Calculated properties

Task: estimate the BLYP result for TaNb3O10 [Pm] (remark: doubtful).
Answer: CBM effective mass 1.20 mₑ